Calculated properties

At the rev-vdW-DF2 level, the dissociation of adsorbed CH$_{2}$CCHCH into adsorbed CHCHCCH and H on Rh(111) (remark: not checked against measurements) shows a reaction energy at infinite separation of the adsorbed species of -0.06 eV.

At the RPBE//rev-vdW-DF2 level, NH$_{3}$* → NH$_{2}$* + H* on Mo(110) precovered with 4.5 N(CH$_{3}$)$_{2}$/nm² (1.12 nm² surface supercell) (remark: not checked against measurements; the layer rearranges into a higher form than its reference, and a lower one may exist) shows a reaction energy at infinite separation of the adsorbed species of -0.79 eV.

At the r2SCAN+rVV10//rev-vdW-DF2 level, the elementary step SiClI$_{3}$* → SiClI$_{2}$* + I* on the Ni-terminated (100) surface of δ-Ni$_{2}$Si (axes b < a < c) (remark: not checked against measurements; a bond is so stretched that an adsorbate may be little more than its pieces) shows a reaction energy at infinite separation of the adsorbed species of -2.30 eV.

At the rev-vdW-DF2 level, the reaction Al(C2H5)F* → AlF* + C2H5* on Al-terminated Al3Ti(110) (remark: this method puts whole depositions too far uphill) shows a reaction energy at infinite separation of the adsorbed species of 0.60 eV.

According to HSE06-D3(BJ)//r2SCAN+rVV10, the reaction O-SiH(NMe2)2* → O-SiH(NMeCH2)* + HNMe2 (hydrogen transfer between ligands; following O-H* + SiH(NMe2)3 → O-SiH(NMe2)2* + HNMe2; the grafted Si is bonded to one O of the surface) on amorphous SiO2 with 4.1 OH per nm² (1.45 nm² cell) (remark: not checked against measurements; one patch of a glass that a learned potential made) has a best-site reaction energy, products separated of 2.68 eV.

At the rev-vdW-DF2//r2SCAN+rVV10 level, the etch step XeF2(g) → 2 F (each on 1 Ge) + Xe (near the surface, with no covalent bond to it) (XeF2 breaking its Xe-F bond) on p(2×2) buckled-dimer reconstruction of clean Ge(100) (1.28 nm² supercell) (remark: not checked against measurements) shows a product energy minus the sum of the isolated reactant energies of -5.48 eV.

At the optB88-vdW//rev-vdW-DF2 level, the reaction HCl* → Cl* + H* on Si-terminated tetragonal WSi2(112) (remark: not checked against measurements) shows a reaction energy at infinite separation of the adsorbed species of -1.88 eV.

According to RPBE//rev-vdW-DF2, the dissociation of adsorbed NH$_{2}$NH into adsorbed NHNH and H on Cu(111) (remark: not checked against measurements) has a reaction energy at infinite separation of the adsorbed species of 0.76 eV.

At the r2SCAN+rVV10 level, the reaction N-H* + Ru(EtCp)2 → N-Ru(EtCp)* + EtCpH (Ru(EtCp)2 = bis(ethylcyclopentadienyl)ruthenium) at a full inhibitor layer of HCOOH (bound by HCOOH + NH2* → CHO2* + NH3; 4.3 per nm²), less one molecule per cell, on amorphous Si$_{3}$N$_{4}$ with 4.3×10¹⁴ cm⁻² NH$_{2}$ and 4.3×10¹⁴ cm⁻² NH (1.16 nm² surface unit cell) (remark: not checked against measurements; its edge-sharing tetrahedra may be unusually reactive; one patch of a glass that a learned potential made; the slab has a lower form) shows a reaction energy to the adsorbed products, relative to the separated reactants of 0.85 eV.

According to optB88-vdW//r2SCAN+rVV10, the reaction OH* + BuSH → SBu* + H2O (BuSH = butanethiol) on amorphous Ta$_{2}$O$_{5}$ with 4.7×10¹⁴ OH/cm² (1.27 nm² surface unit cell) (remark: not checked against measurements; one patch of a glass that a learned potential made; the slab has a lower form) has a reaction energy to the adsorbed products, relative to the separated reactants of -0.93 eV, a ΔE$_{rxn}$ (separated reactants → separated products) of -0.19 eV and a desorption energy of the gaseous by-product of 0.74 eV.

At the r2SCAN+rVV10 level, the reaction Ru(chd)(CO)3 → C9H7O3Ru* + H* (by C-H scission; Ru(chd)(CO)3 = tricarbonyl(1,3-cyclohexadiene)ruthenium) at a full inhibitor layer of ethanol (bound by EtOH → C2H5O* + ½ H2; 5.7 per nm²), less one molecule per cell, on Ru(0001) (clean surface) (1.57 nm² surface unit cell) (remark: not checked against measurements; the inhibitors move aside, over an unknown barrier) shows a reaction energy to the adsorbed products, relative to the separated reactants of -0.91 eV.

According to RPBE//rev-vdW-DF2, the reaction Ru(acac)2(CO)2* → Ru(CH3C(O)CC(CH3)O)(acac)(CO)2* + H* on Ru/Si-terminated CsCl-type RuSi(110) (acac: acetylacetonate) (remark: this method puts whole depositions too far uphill) has a reaction energy at infinite separation of the adsorbed species of 0.05 eV.